DFT results

crystal & symmetry & case & functional & remark & result \\
\hline
monoclinic HfO2 & P21/c & N on O's site & HSE06 hybrid DFT & the host may rearrange around N_O(+6); N_O(+6) may not be converged; N_O(+5) may not be converged & (6+/5+) defect level above the top of the valence band 0.22 eV; (6+/5+) defect level below the bottom of the conduction band 5.47 eV \\
tetragonal Sr$_{2}$Fe$_{2}$OSe$_{2}$F$_{2}$(101) surface & I4/mmm & outermost layer FeO, subsurface Sr, from the bulk band edges & r2SCAN meta-GGA & - & electron affinity 2.5 eV \\
cation-ordered rock-salt trilithium niobate & - & migration of the Li vacancy, ion charge: 1, path: the easiest & HSE06 on a learned potential's paths & - & diffusion energy barrier 0.50 eV \\
BaAl(BO3)F2 & P-62c & O on F's site & r2SCAN with HSE06 band edges & - & free-to-bound emission linewidth at 300 K (electron capture in charge state 0) 0.82 eV \\
chalcopyrite AgInSe2 & I-42d & (101) surface, ending in Se over In, Se and In, from the bulk band edges & r2SCAN+rVV10 & - & ionization energy 5.7 eV \\
β-gallium sesquiselenide & Cc & Ga on the Se site (GaSe), site 4a at 0.13 0.41 0.36, in the growth that favours it most & r2SCAN with HSE06 band edges & further charges may be stable & formation energy with the Fermi level at midgap 2.11 eV \\
monoclinic Cu$_{2}$In$_{2}$Se$_{3}$S & C2 & migration of the Cu vacancy, ion charge: 1, path: the easiest & r2SCAN on a learned potential's paths & - & diffusion energy barrier 1.11 eV \\
monoclinic Ca$_{2}$PdCu(001) surface & P2$_{1}$/m & outermost layer Ca, subsurface Pd & r2SCAN meta-GGA & - & γ$_{surf}$ 0.9 J/m2 \\
orthorhombic Ca$_{2}$TiO$_{4}$ & Pnma & - & r2SCAN meta-GGA & - & ΔE$_{f}$ -3.4 eV per atom \\
orthorhombic Ba$_{2}$BiAlS$_{5}$(100) surface & Pnma & outermost layer S, subsurface Bi & r2SCAN+rVV10 & - & energy of occupied surface states above the valence band maximum 0.33 eV; isotropic part of the surface stress tensor (positive for tension) 0.3 N/m \\
orthorhombic BiMg$_{2}$VO$_{6}$(010) surface & Cmcm & outermost layer a half layer of O, subsurface BiMg$_{2}$, from the bulk band edges & r2SCAN meta-GGA & - & electron affinity 1.5 eV \\
Sr3Al2As4 & C2/c & As on Al's site, in the growth that favours it most & r2SCAN+rVV10 with HSE06 band edges & - & formation energy with the Fermi level at midgap 1.13 eV \\
c-boron nitride & - & vacancy-Mg pair (VB–MgB) & r2SCAN meta-GGA & Mg_B–v_B(0) can rearrange into a lower defect; Mg_B–v_B can rearrange into a lower defect & (0/−) defect level above the top of the valence band 1.08 eV \\
zinc-blende cadmium(II) telluride & F-43m & As at the Te position (AsTe) & r2SCAN+rVV10 with HSE06 band edges & further charges may be stable & unpaired-electron count n$_{unp}$ at a net charge of 0 1; unpaired-electron count n$_{unp}$ at a net charge of -1 0.00 \\
Y2ScN3 & Immm & (103) surface, ending in Y2ScN3 over Y2ScN3, from the bulk band edges & r2SCAN meta-GGA & - & electron affinity 2.9 eV \\
bixbyite yttrium(III) oxide & - & O-Al pair (O$_{\mathrm{i}}$–Al$_{\mathrm{Y}}$) & HSE06 hybrid DFT & - & metastable (−/2−) defect level above the top of the valence band 1.62 eV; metastable (−/2−) defect level below the bottom of the conduction band 4.04 eV \\